Simulation summary

- WPI, 2D form, biaxially strained in plane by +3%: MACE-MPA-0 (machine-learned potential) lowest optical-branch frequency at the BZ center (negative for an imaginary mode) 82.91 1/cm
- Al4ZnMgO8 [Cm]: SevenNet-l3i5 (machine-learned potential) lowest optical-branch frequency at the BZ center (negative for an imaginary mode) 116.2 1/cm